DFT results

Calculations on the reaction O-[C3H9Si]* + Ru(EtCp)2 → O-Ru(EtCp)* + [C3H9Si]EtCp (Ru(EtCp)2 = bis(ethylcyclopentadienyl)ruthenium) at a full inhibitor layer of (dimethylamino)trimethylsilane (bound by SiMe3(NMe2) + H* → SiC3H9* + C2H7N; 0.7 per nm²) on model SiOCH: methylated a-SiO$_2$, 2.8 Si-CH$_3$ nm⁻², 1.4 OH nm⁻² (1.45 nm² slab cell, gas phase at 10 Pa) with transition-state theory on HSE06-D3(BJ)//r2SCAN+rVV10 (remark: not checked against measurements; a higher saddle may lie on the way; from a constrained structure, not a true saddle; one patch of a glass that a learned potential made; the slab may have a lower form; with estimated vibrations) yield a base-10 logarithm of the per-site net rate in s⁻¹ at 150 °C, assuming no competing reactions of -40.4, a base-10 logarithm of the per-site net rate in s⁻¹ at 250 °C, assuming no competing reactions of -32.9 and a base-10 logarithm of the per-site net rate in s⁻¹ at 350 °C, assuming no competing reactions of -27.8.